Computed values

According to MS-PBEl, a sheet of TaWS4 (Pmmn) (1 layer) (remark: doubtful: it includes the strain energy of another functional's geometry) has a formation energy of -0.85 eV atom⁻¹.

According to PBEsol, CaSc4Pd5 (P4/mmm) has a formation energy of -0.86 eV atom⁻¹.

At the r2SCAN level, LaY2Sc2 (P4/mbm, no. 127) shows a formation energy of 0.08 eV atom⁻¹.

According to GAM, Ir2Co3 (I4/mmm, no. 139) (remark: doubtful: it includes the strain energy of another functional's geometry) has a formation energy of 0.07 eV atom⁻¹.

At the PET-MAD-S 1.6 (machine-learned potential) level, Mg3Ge2 (P43212, no. 96) shows a formation energy of -0.15 eV atom⁻¹.

According to LDA, U2Ir2Sn (P4/mbm) (remark: doubtful: it includes the strain energy of another functional's geometry) has a formation energy of -0.38 eV atom⁻¹.

According to optPBE-vdW, NiAu4Cu5 (P4/mmm, no. 123) (remark: doubtful: it includes the strain energy of another functional's geometry) has a formation energy of -0.01 eV atom⁻¹.

At the r²SCAN+D3(BJ) level, Au5Ag (Cmmm, no. 65) shows a formation energy of -0.04 eV atom⁻¹.